First-principles data

amorphous InGaZnO4 (cooled at 3 K/ps), O atom (bonded to 1 In, 1 Ga and 2 Zn at 1.98 to 2.22 Å), defect-free, quenched sample 7
functional: LAK on r2SCAN geometries
remark: such values missed their lab check; a learned potential made the glass
¹⁷O quadrupole coupling C_Q (eQV_zz/h): 2.25 MHz

(101)-oriented α-cristobalite SiO2 with a single-silanol surface concentration of 4.9 × 10¹⁴ cm⁻², N atom (in C2H8NSi; bonded to 2 C and Si; accepting an H bond from O) of the adsorbed product of the step O-SiH(NMe2)2* → O-SiH2(NMe2)* + MeN=CH2 (earlier: SiH(NMe2)3 binds at O-H and loses NMe2 as HNMe2), surface coverage 0.61 nm⁻²
functional: HSE06 ΔSCF on r2SCAN+rVV10 geometries
remark: not checked against measurements; the product may have lower forms
N 1s core-level shift relative to N bonded to 2 C and Si in gas-phase SiH(NMe2)3: 1.07 eV